Calculated properties

According to DFT (PBE), a substitutional Fe impurity at the Ga site in GaIn₃P₄ [Amm2] (1/4 substitution) (remark: doubtful: it includes the strain energy of another functional's geometry) has a substitution energy of 1.76 eV.
At the r2SCAN meta-GGA level, a substitutional Hf impurity at the vanadium site in V₂ZnO₆ [C2] (1/8 substitution) (remark: doubtful: it includes the strain energy of another functional's geometry) shows a substitution energy of 0.13 eV.